Calculated properties

With r2SCAN+rVV10, we obtain for Sr<sub>2</sub>CaPbO [P4/mmm, #123] a ΔE<sub>f</sub> of -1.7 eV per atom.
With r2SCAN+rVV10, we obtain for ordered InTe<sub>0.5</sub>Se<sub>2.5</sub> [P1, #1] an atomic volume of 29 Å³/atom.
Calculations on NaBaOsReO<sub>6</sub> [F-43m, #216] with HSE06 yield an atomic volume of 12 Å³/atom.
With r²SCAN, we obtain for Sr<sub>2</sub>AlS<sub>3</sub> [C2, #5] a density ρ of 3.03 g cm⁻³, an energy relative to competing phases of 124 meV/atom and a cohesive energy of 4.58 eV per atom.
With r²SCAN, we obtain for Sr<sub>3</sub>V<sub>2</sub>MoGe<sub>3</sub> [P2<sub>1</sub>/m, #11] a density ρ of 5.17 g cm⁻³, an energy relative to competing phases of 72 meV/atom, a cohesive energy of 4.02 eV per atom and a density of states at the Fermi energy of 0.48 per eV per atom.
Calculations on LN-type zinc tin trioxide with HSE06 yield an atomic volume of 11 Å³/atom.
Calculations on Mg<sub>3</sub>Fe<sub>5</sub>Mo<sub>4</sub>O<sub>16</sub> [P-1, #2] with r2SCAN+U yield an atomic volume of 11 Å³/atom.
Calculations on CsTlMnCl6 [F-43m] with HSE06 yield an atomic volume of 30 Å³/atom.
With r2SCAN+U+rVV10, we obtain for Sn<sub>2</sub>VO<sub>6</sub> [Pnma, #62] a ΔE<sub>f</sub> of -2.1 eV per atom.
Calculations on SrW<sub>5</sub>Ge<sub>3</sub> [P2<sub>1</sub>/m, #11] with r²SCAN yield a density ρ of 11.87 g cm⁻³, an energy relative to competing phases of 89 meV/atom, a cohesive energy of 6.02 eV per atom and a density of states at the Fermi energy of 0.41 per eV per atom.
With r2SCAN+rVV10, we obtain for In<sub>2</sub>SiTe<sub>5</sub> [C2, #5] a density ρ of 5.39 g cm⁻³, an energy relative to competing phases of 58 meV/atom and a cohesive energy of 3.09 eV per atom.
Calculations on Cu3Au-type Ni<sub>3</sub>Pt with r²SCAN yield a largest local moment of 0.91 μB, a μ<sub>0M</sub> of 0.70 T, a Fermi-level spin polarization magnitude of 76 % and an energy gain of the FM state over the most stable alternative spin configuration of 83 meV per magnetic atom. Measurements on it find a saturation moment per atom of 0.38 μB (Cu3Au type (L1_2), ordered, annealed, ordered; extrapolated to 0 K).
Calculations on Ag<sub>2</sub>BiGeO<sub>5</sub> [Pbca, #61] with r2SCAN+rVV10 yield an atomic volume of 15 Å³/atom.
Calculations on In<sub>4</sub>C<sub>4</sub>PH<sub>12</sub>F<sub>13</sub> [R3m, #160] with HSE06 yield a theoretical min. direct gap of 1.31 eV and a theoretical band-gap energy (incl. SOC) of 1.12 eV.
Calculations on LuYMn<sub>4</sub> [I-4m2, #119] (double counting: fixed, bands: pbesol, kelvin: 600) with PBEsol+DMFT at 600 K with a fixed double counting, paramagnetic yield an energy gap from paramagnetic DMFT of 0.0 eV, a DMFT mass enhancement 1/Z of 2.64, a Sommerfeld parameter γ per f.u. in dynamical mean-field theory (DMFT) of 59.7 mJ/(mol K²), a DMFT long-time local moment along one axis in the paramagnetic state, maximum over sites of 1.35 μB and a largest DMFT instantaneous local moment m<sub>inst</sub> along the spin quantisation axis of 2.47 μB.
With r²SCAN, we obtain for the (101) surface of AgCuAl2S4 [I-4] an E<sub>surf</sub> of 0.5 J m⁻².